Simulation summary

r²SCAN gives a (101)-oriented surface of tetragonal ZnRh5W4 (space group No. 123) (5.4 Å thick) an E_surf of 2.96 J/m².
HSE gives a (11-20)-oriented surface of trigonal Sn6Cu5Au (space group No. 162) (10.8 Å thick) (remark: doubtful: it includes the strain energy of another functional's geometry) an E_surf of 0.81 J/m².
GGA-PBEsol predicts that the (101) surface of Hf2Ni2Sn (space group P42/mnm) (9.7 Å film) has an E_surf of 1.89 J/m².
r²SCAN predicts that a (11-20)-oriented surface of trigonal NbTa2SiC4 (space group No. 156) (6.6 Å thick) has an E_surf of 2.02 J/m².
Stillinger-Weber (force field) gives a (010)-oriented surface of orthorhombic Zn3HgSTe3 (space group No. 38) (8.5 Å thick) an E_surf of 0.59 J/m².
DFT-LDA gives a (110)-oriented surface of orthorhombic Ge3C2 (space group No. 44) (11.4 Å thick) (remark: doubtful: it includes the strain energy of another functional's geometry) an E_surf of 2.01 J/m².
GGA-PBEsol predicts that the (110) surface of Ru3CoNiAl5 (space group P4mm) (6.3 Å film) has an E_surf of 2.38 J/m².
vdW-DF3-opt1 predicts that a (001)-oriented surface of orthorhombic NiMgO3 (space group No. 62) (9.7 Å thick) (remark: doubtful: it includes the strain energy of another functional's geometry) has an E_surf of 1.68 J/m².
HSE predicts that a (010)-oriented surface of monoclinic strontium zirconate (space group No. 15) (10.0 Å thick) has an E_surf of 1.15 J/m².
r²SCAN predicts that the (10-11) surface of Pd4Ag (space group R-3m) (4.8 Å film) has an E_surf of 1.63 J/m².
DFT-LDA gives a (110)-oriented surface of tetragonal AgZr2Hf (space group No. 123) (6.7 Å thick) (remark: doubtful: it includes the strain energy of another functional's geometry) an E_surf of 2.07 J/m².
r²SCAN gives the (100) surface of LaMnTiGe2 (space group I-4m2) (4.1 Å film) (remark: doubtful: it includes the strain energy of another functional's geometry) an E_surf of 1.55 J/m².
PET-OMat-S (machine-learned potential) gives a (110)-oriented surface of tetragonal GaNiSc2 (space group No. 123) (9.1 Å thick) an E_surf of 1.19 J/m².
HSE gives the (010) surface of PbCdSnTe3 (space group Imm2) (12.6 Å film) (remark: doubtful: it includes the strain energy of another functional's geometry) an E_surf of 0.12 J/m².
r2SCAN+D4+SOC gives a (001)-oriented surface of monoclinic AlGaIn2Se6 (space group No. 15) (7.9 Å thick) (remark: doubtful: it includes the strain energy of another functional's geometry) an E_surf of 0.50 J/m².
SG4 predicts that the (101) surface of Sc3Pt2In (space group P4/mmm) (12.6 Å film) (remark: doubtful: it includes the strain energy of another functional's geometry) has an E_surf of 1.65 J/m².
rigid-ion Morse (force field) predicts that a (110)-oriented surface of monoclinic Sn3Ba2O8 (space group No. 12) (11.4 Å thick) has an E_surf of 1.11 J/m².
PET-OMat-S (machine-learned potential) predicts that a (010)-oriented surface of monoclinic TiZrSiGe (space group No. 6) (16.6 Å thick) has an E_surf of 1.56 J/m².
MACE-MPA-0 (machine-learned potential) gives the (110) surface of MgAu2Sn (space group Fm-3m) (9.5 Å film) an E_surf of 0.43 J/m².
GGA-PBEsol gives a (100)-oriented surface of tetragonal MnNb2Si2 (space group No. 127) (6.3 Å thick) (remark: not the ground state) an E_surf of 2.86 J/m².
GGA-PBEsol predicts that a (001)-oriented surface of cubic Ti4MgO8 (space group No. 216) (4.2 Å thick) has an E_surf of 0.71 J/m².
r2SCAN+SOC predicts that a (110)-oriented surface of monoclinic Pd3PtP (space group No. 12) (10.6 Å thick) (remark: doubtful: it includes the strain energy of another functional's geometry) has an E_surf of 1.74 J/m².
SevenNet-0 (machine-learned potential) predicts that the (010) surface of Sr2ScBiO6 (space group P21/c) (8.7 Å film) has an E_surf of 0.95 J/m².
HSE gives a (11-20)-oriented surface of rhombohedral ZrScN2 (space group No. 166) (9.6 Å thick) (remark: doubtful: it includes the strain energy of another functional's geometry) an E_surf of 3.04 J/m².
HSEsol gives a (110)-oriented surface of tetragonal Ag8Sc (space group No. 139) (12.2 Å thick) (remark: doubtful: it includes the strain energy of another functional's geometry) an E_surf of 0.97 J/m².
GGA-PBEsol gives a (010)-oriented surface of orthorhombic LaPTe (space group No. 62) (10.1 Å thick) an E_surf of 0.87 J/m².
HSE predicts that the (100) surface of TiRh5Zn2 (space group I4/mmm) (9.8 Å film) (remark: doubtful: it includes the strain energy of another functional's geometry) has an E_surf of 2.21 J/m².
EAM (force field) predicts that a (110)-oriented surface of cubic FeCo (space group No. 221) (9.9 Å thick) has an E_surf of 1.76 J/m².
HSE predicts that a (001)-oriented surface of tetragonal PbLa (space group No. 141) (5.5 Å thick) (remark: doubtful: it includes the strain energy of another functional's geometry) has an E_surf of 0.51 J/m².
sX-LDA predicts that a (010)-oriented surface of monoclinic SnKH (space group No. 11) (11.4 Å thick) (remark: doubtful: it includes the strain energy of another functional's geometry) has an E_surf of 0.46 J/m².
DFT-LDA predicts that a (001)-oriented surface of perovskite calcium titanate (space group No. 62) (10.7 Å thick) (remark: doubtful: it includes the strain energy of another functional's geometry) has an E_surf of 1.34 J/m².
HSE predicts that a (11-20)-oriented surface of trigonal Co2RhLa6 (space group No. 162) (10.4 Å thick) (remark: doubtful: it includes the strain energy of another functional's geometry) has an E_surf of 0.85 J/m².